At the r²SCAN level, CaPd5Ge2 (space group Immm) shows a volume of 17.3 Å³/atom.
At the r2SCAN+rVV10 level, CaPb2O2Cl2 (space group C2/m) shows a volume of 22.2 Å³/atom.
At the r2SCAN+rVV10 level, Co2MnSe6 (space group C2/m, No. 12) shows a volume of 19.4 Å³/atom.
According to r2SCAN+rVV10, C16H14INS (space group P-1, No. 2) has a volume of 10.9 Å³/atom.